First-principles data

Crystal; Symmetry; Case; Method; Remark; Result
CaV₂O₄; Fd3̄m; -; r2SCAN; -; "density 4.075 g/cm³; mean distance to the nearest neighbour 2.061 Å; lattice constant a 8.756 Å; mean distance from the V site to its 6 nearest neighbours 2.043 Å"
AlGaSe₂; Cm; with the lattice vectors of AlGaTe₂; r2SCAN+D3(BJ); -; electron effective mass 0.19 electron masses
TaV₅O₁₂; C2/m; -; PET-OMat-S (machine-learned potential); -; lowest optical phonon at the zone centre (negative if imaginary) 41.15 cm⁻¹
SiSb; R3m; -; r2SCAN+D3(BJ)+SOC; -; volume 28.2 Å³ per atom
Ba₄PbO₅; I4; -; PBEsol; -; theoretical smallest direct gap 2.541 eV
La3AgN3; P4/mmm; -; PBEsol; without LO-TO splitting; highest zone-center phonon 547 cm⁻¹
Y₄PdGa₃; Imm2; -; SevenNet-l3i5 (machine-learned potential); -; bulk modulus 69 GPa
Pd₂Co₃Pt₂Ni; I4̄m2; -1.5% isotropic strain within the (100) plane; EAM (force field); -; "energy relative to the unstrained cell 3.783 meV/atom; mean in-plane stress, positive in tension -3.216 GPa"